Computed values

Q: What does r²SCAN give for an O vacancy with added N near the interface of amorphous SiO2 on amorphous InGaZnO4 (model 2) (3.2 Å into the amorphous InGaZnO4 from interface 1) (remark: one site in one model; shallow levels aren't counted)?
A: The stable charge with the Fermi level at the VBM of amorphous InGaZnO4 is 1 e and the stable charge with the Fermi level at the CBM of amorphous InGaZnO4 is -1 e.